{"compound": "orthorhombic ordered Ga0.8Al0.2As0.2P0.8", "space_group": "Imm2, orthorhombic", "system": "+2.25% shear deformation between [100] and [010]", "method": "hybrid DFT (HSE06)", "computed minimum direct band gap [eV]": 2.153, "ΔE vs. the undeformed cell [meV per atom]": 1.278, "stress in shear [GPa]": 0.865}
{"compound": "tetragonal CsNa2AsSe4", "space_group": "I-42m, tetragonal", "method": "DFT-LDA", "computed minimum direct band gap [eV]": 1.048}
{"compound": "monoclinic ordered Cd0.5Zn0.5Se0.5Te0.5", "space_group": "Cc, monoclinic", "method": "r2SCAN0", "computed minimum direct band gap [eV]": 2.713}
{"compound": "orthorhombic K2Au2TiSe4", "space_group": "C222, orthorhombic", "method": "hybrid DFT (HSE06)", "computed minimum direct band gap [eV]": 2.231, "median energy of optical transitions [eV]": 5.470}
{"compound": "hexagonal CsZnP", "space_group": "P-6m2, hexagonal", "method": "r2SCAN+D3(BJ)", "computed minimum direct band gap [eV]": 1.252}
{"compound": "tetragonal Ti2RuNiBi2", "space_group": "I-42d, tetragonal", "method": "LC-ωPBE", "computed minimum direct band gap [eV]": 4.550, "Voigt–Reuss–Hill shear modulus [GPa]": 70.22, "VRH Young's modulus [GPa]": 184.8, "single-crystal elastic constant C11 [GPa]": 275.2, "single-crystal elastic constant C12 [GPa]": 113.5, "single-crystal elastic constant C13 [GPa]": 114.3}
{"compound": "MgCd2Cl6", "space_group": "C2/m", "system": "on the lattice of MgZn2Cl6", "method": "hybrid DFT (HSE06)", "computed minimum direct band gap [eV]": 5.518}
{"compound": "CsH2PO4", "space_group": "Fdd2", "method": "DFT (PBEsol)", "computed minimum direct band gap [eV]": 5.405}
{"compound": "Zr2Sn2S7Se", "space_group": "P3m1", "method": "HISS", "computed minimum direct band gap [eV]": 2.251}
{"compound": "trigonal ordered Ga0.5Al0.5P0.25As0.75", "space_group": "P3m1, trigonal", "method": "PBEsol+D3", "computed minimum direct band gap [eV]": 1.170}
{"compound": "orthorhombic AuHg2InS4", "space_group": "Pmn2_1, orthorhombic", "method": "hybrid DFT (HSE06)", "computed minimum direct band gap [eV]": 1.757}
{"compound": "trigonal AlB2N2P", "space_group": "P3m1, trigonal", "system": "with the lattice vectors of GaB2N2P", "method": "hybrid DFT (HSE06)", "computed minimum direct band gap [eV]": 1.753}